cesium chloride (CsCl) [P6_3/mmc] | GGA-PBE | energy relative to the CsCl type structure -10.15 meV/atom